Simulation summary

HSE12 gives ordered MgAl2.5In0.5 (space group C222, #21) a bulk modulus B0 of 64 GPa.
r2SCAN+SOC predicts that ordered SnSe0.5S0.5 (space group C2/m, #12) has a calculated direct band gap of 0.173 eV.